Simulation summary

r2SCAN+rVV10 run on P42/nmc tetragonal Hf0.5Zr0.5O2, Zn on 3.12% of cation sites, compensating O vacancies on 1.56% of O sites, polar-phase (001) in-plane lattice, ε∥ = 0%, this phase in its lowest-energy epitaxial orientation, single quasirandom Zr16Hf15ZnO63 supercell finished: mean bond length of O = 2.131 Å